First-principles data

r²SCAN predicts that Pt(001) contact on GaN(0001) with N replaced by Sb at the interface (1.42×10¹⁴ per cm²) (remark: a nearly equal site gives another shift; the reference site may not be converged; a lone dopant may differ; an idealized interface; this method failed its lab check on Si and Ge) has an interfacial segregation energy relative to bulk GaN of -4.28 eV. r²SCAN predicts that Ti5Si3(10-11)/Si(001) contact with Sb dopant atoms on interfacial Si sites (0.56×10¹⁴ per cm²) (remark: the contact is strongly strained; an idealized interface; this method failed its lab check) has an energy of segregation from the silicon interior to the interface of -0.60 eV and an interfacial segregation energy relative to bulk Ti5Si3 of -0.48 eV.